1. two-atom system of uncharged Li and In in free space, lowest-energy spin-unrestricted solution found: scalar-relativistic r²SCAN expectation value of S² (0.35 Å apart) 2.02, expectation value of S² (0.4 Å apart) 2.02, expectation value of S² (0.45 Å apart) 2.01, expectation value of S² (0.5 Å apart) 2.01, expectation value of S² (0.6 Å apart) 2.01, expectation value of S² (0.7 Å apart) 2.01
2. two-atom system of uncharged Cd and Re in free space, lowest-energy spin-unrestricted solution found: scalar-relativistic r²SCAN expectation value of S² (1.5 Å apart) 3.83, expectation value of S² (1.6 Å apart) 3.88, expectation value of S² (1.8 Å apart) 3.85, expectation value of S² (2 Å apart) 8.83, expectation value of S² (2.2 Å apart) 8.84, expectation value of S² (2.4 Å apart) 8.85
3. Sn + Sn system (two neutral atoms in free space), lowest-energy spin-unrestricted solution found: scalar-relativistic r²SCAN expectation value of S² (0.35 Å apart) 0.00, expectation value of S² (0.4 Å apart) 0.00, expectation value of S² (0.45 Å apart) 0.00, expectation value of S² (0.5 Å apart) 2.01, expectation value of S² (0.6 Å apart) 2.01, expectation value of S² (0.7 Å apart) 2.01
4. two-atom system of uncharged Cr and Bi in free space, lowest-energy spin-unrestricted solution found: scalar-relativistic r²SCAN expectation value of S² (0.3 Å apart) 3.75, expectation value of S² (0.35 Å apart) 0.76, expectation value of S² (0.4 Å apart) 0.76, expectation value of S² (0.45 Å apart) 0.76, expectation value of S² (0.5 Å apart) 0.75, expectation value of S² (0.6 Å apart) 0.76
5. an isolated pair of neutral Sr and Mo atoms, lowest electronic state found, spin-unrestricted: scalar-relativistic r²SCAN expectation value of S² (1.4 Å apart) 1.00, expectation value of S² (1.5 Å apart) 1.00, expectation value of S² (1.6 Å apart) 1.00, expectation value of S² (1.8 Å apart) 1.01, expectation value of S² (2 Å apart) 2.19, expectation value of S² (2.2 Å apart) 6.32
6. two-atom system of uncharged B and Y in free space, lowest-energy spin-unrestricted solution found: scalar-relativistic r²SCAN expectation value of S² (0.125 Å apart) 2.00, expectation value of S² (0.15 Å apart) 2.00, expectation value of S² (0.2 Å apart) 2.00, expectation value of S² (0.25 Å apart) 2.00, expectation value of S² (0.3 Å apart) 2.00, expectation value of S² (0.35 Å apart) 2.00
7. two-atom system of uncharged Co and Sn in free space, lowest-energy spin-unrestricted solution found: scalar-relativistic r²SCAN expectation value of S² (2.2 Å apart) 1.70
8. two-atom system of uncharged Xe and Pb in free space, lowest-energy spin-unrestricted solution found: scalar-relativistic r²SCAN expectation value of S² (0.4 Å apart) 2.01, expectation value of S² (0.45 Å apart) 2.01, expectation value of S² (0.5 Å apart) 2.01, expectation value of S² (0.6 Å apart) 1.01, expectation value of S² (0.7 Å apart) 6.00, expectation value of S² (0.8 Å apart) 6.05
9. two-atom system of uncharged V and Xe in free space, lowest-energy spin-unrestricted solution found: scalar-relativistic r²SCAN expectation value of S² (0.7 Å apart) 3.76, expectation value of S² (0.8 Å apart) 0.75, expectation value of S² (0.9 Å apart) 0.75, expectation value of S² (1 Å apart) 3.76, expectation value of S² (1.1 Å apart) 3.76, expectation value of S² (1.2 Å apart) 8.77
10. an isolated pair of neutral In and Ir atoms, lowest electronic state found, spin-unrestricted: scalar-relativistic r²SCAN expectation value of S² (1.5 Å apart) 0.00, expectation value of S² (1.6 Å apart) 0.00, expectation value of S² (1.8 Å apart) 2.02, expectation value of S² (2 Å apart) 2.03, expectation value of S² (2.2 Å apart) 2.04, expectation value of S² (2.4 Å apart) 2.02
11. an isolated pair of neutral Na and Mo atoms, lowest electronic state found, spin-unrestricted: scalar-relativistic r²SCAN expectation value of S² (0.5 Å apart) 3.76, expectation value of S² (0.6 Å apart) 0.91, expectation value of S² (0.7 Å apart) 0.86, expectation value of S² (0.8 Å apart) 0.80, expectation value of S² (0.9 Å apart) 0.79, expectation value of S² (1 Å apart) 0.78
12. two-atom system of uncharged S and Rb in free space, lowest-energy spin-unrestricted solution found: scalar-relativistic r²SCAN expectation value of S² (1.8 Å apart) 0.76, expectation value of S² (2 Å apart) 0.76, expectation value of S² (2.2 Å apart) 0.76, expectation value of S² (2.4 Å apart) 0.76